Simulation summary

A surface Ti atom (bonded to 5 N, and to F of the adsorbate; 0.1 Å below the adsorbate-free surface's top heavy atom; one of 2 alike) beside intact adsorbed BF3 on pristine TiN(100) (surface concentration Γ = 0.86 nm⁻²) was studied in r2SCAN ΔSCF on r2SCAN+rVV10 geometries (remark: its lab check passed, but had no case like this; its calibration, in a metal, may not carry over), where its Ti 2p3/2 core-level binding energy relative to EF (calibrated against one experimental peak) equals 454.87 eV.
Within r2SCAN ΔSCF on r2SCAN+rVV10 geometries, a surface Ti atom (bonded to H and 8 Si, and to C and Pt of the adsorbate; level with the adsorbate-free surface's top heavy atom) beside reacted Pt(MeCp)Me3 (split into C3H9Pt (on Si and Ti) and C6H7 (on Ti)) on pristine C54 TiSi₂(001) (surface concentration Γ = 0.64 nm⁻²) (remark: its lab check passed, but had no case like this; the thin slab distorts; the surface is metastable, as it has a lower form; its calibration, in a metal, may not carry over; other products may be lower) is found to have a Ti 2p3/2 core-level binding energy relative to EF (calibrated against one experimental peak) of 453.95 eV.